With r2SCAN, we obtain for ScPdGa2 [Pnma, orthorhombic] a Sc 3d contribution to N(EF) in states per eV per Sc atom of 0.59, a Pd 4d contribution to N(EF) in states per eV per Pd atom of 0.17, a Ga 4s contribution to N(EF) in states per eV per Ga atom of 0.021 and a Ga 4p contribution to N(EF) in states per eV per Ga atom of 0.27.

With r2SCAN, we obtain for Ba3Rh2In [P21/c, monoclinic] an atomic volume of 33.2 A^3/atom.

Calculations on Ba3Rh2MoO9 [P63/mmc, hexagonal] with r2SCAN yield an average atomic basin volume of barium from Bader analysis of 21.6 Å^3, an average atomic basin volume of rhodium from Bader analysis of 11.4 Å^3, an average atomic basin volume of molybdenum from Bader analysis of 8.5 Å^3 and an average atomic basin volume of oxygen from Bader analysis of 11.9 Å^3.

With r2SCAN, we obtain for Ag4Cl3F2 [C2/c, monoclinic] a Drude plasma frequency of 1.07 eV, a root-mean-square Fermi velocity of 1.96 ×10⁵ m/s, a λ × ρ0 of 88.4 ×10⁻¹⁶ Ω m², a minimum plasma frequency of 0.48 eV, a largest principal value of ωp of 1.60 eV and a ρ0λ along the best axis of 40.9 ×10⁻¹⁶ Ω m².

Calculations on Fr2KYCl6 [Fm-3m, cubic] with r2SCAN+rVV10 yield an electron DOS effective mass of 1.5 m_0, an effective density of states for electrons at T = 300 K of 4.6e+19 cm^-3, an E_CB2 − E_CB1 of 0.00 eV, a valence-band hole effective mass of 3.2 m_0, a density-of-states mass md* for holes of 11 m_0 and an effective DOS Nv (T = 300 K) of 9.4e+20 cm^-3.

With r2SCAN, we obtain for Ag5S2F2 [C2/m, monoclinic] an occupation n_4d per Ag atom of 9.8, a DOS-weighted average of E − EF over occupied Ag 4d states of -3.44 eV, an occupation n_3p per S atom of 4.8, a DOS-weighted average of E − EF over occupied S 3p states of -3.44 eV, an occupation n_2p per F atom of 5.7 and a DOS-weighted average of E − EF over occupied F 2p states of -4.26 eV.

Calculations on Pt5Sn2 [P4/mmm, tetragonal] with r2SCAN yield a reflectance at 450 nm of 62 %, a reflectance at 550 nm of 61 %, a reflectance at 633 nm of 64 % and a reflectance at 650 nm of 64 %.

Calculations on Rb6OSe2 [P-3m1, trigonal] with HSE06 yield a computed bandgap of 2.68 eV.